Calculated properties

According to r2SCAN on HSE06 geometries, As on N's site next to Fe on Ga's site in wurtzite GaN (space group P63mc) (charge -1, spin 2, about C1 symmetry, nucleus: Ga with 4 N at 1.91 to 1.96 Å, 3.15 Å from the atom with the most spin, mean of 2 alike) (remark: the isotropic part lacks core polarization; in a test radical the isotropic part was over 25% off the all-electron value) has a gallium-69 contact hyperfine constant of 16.8 MHz and a ⁶⁹Ga anisotropic hyperfine parameter b (A∥ = a + 2b) of 0.89 MHz.

At the r2SCAN on HSE06 geometries level, N on O's site next to interstitial Li in beta-Ga2O3 (space group C2/m) (charge +1, spin 1/2, on the O site with 3 Ga at a mean 1.87 Å, about C1 symmetry, nucleus: Ga with 5 O at 1.94 to 2.13 Å and 1 N at 1.95 Å, 1.95 Å from the atom with the most spin) (remark: the isotropic part lacks core polarization; in a test radical the isotropic part was over 25% off the all-electron value) shows a gallium-69 contact hyperfine constant of -123 MHz and a ⁶⁹Ga anisotropic hyperfine parameter b (A∥ = a + 2b) of 2.17 MHz.